DFT results

| Crystal | Symmetry | Method | G-modulus [GPa] | Tensile modulus [GPa] |
|---|---|---|---|---|
| TiTa2Nb2 | C2/m, No. 12 | DFT-r2SCAN | 40 | 111 |
| CuHg2AlS4 | I-4, No. 82 | r²SCAN+rVV10 | 23 | 62 |
| Zr2In3 | P4/m, No. 83 | DFT-r2SCAN | 54 | 137 |
| Pr6SiP4 | Cmcm, No. 63 | r²SCAN+rVV10 | 38 | 98 |
| MgAs2O6 | P-31m, No. 162 | r²SCAN+rVV10 | 95 | 236 |
| TaRu7 | P-6m2 | DFT-PBEsol | 172 | 438 |
| Bi5CuS8 | C2, No. 5 | r²SCAN+rVV10 | 25 | 64 |
| Ag2CdSnSe3S | Pc, No. 7 | r²SCAN+rVV10 | 12 | 33 |
| CaLa8Sc7O24 | P-1 | DFT-PBEsol | 70 | 184 |
| Ca8Y | I4/mmm, No. 139 | r²SCAN+rVV10 | 9 | 24 |
| Ti3Cu4Al2 | Cmcm, No. 63 | DFT-r2SCAN | 79 | 198 |
| La2Sn2O7 | P-1, No. 2 | DFT-r2SCAN | 40 | 107 |
| Sc6N5 | C2/m, No. 12 | r²SCAN+rVV10 | 139 | 331 |
| Zn8AsP7Se8S16 | Cm | r²SCAN+D4 | 17 | 44 |
| Hf36GaSn18P17 | P-3m1, No. 164 | DFT-r2SCAN | 25 | 70 |
| WO(SO4)2 | P21/c, No. 14 | r²SCAN+rVV10 | 22 | 57 |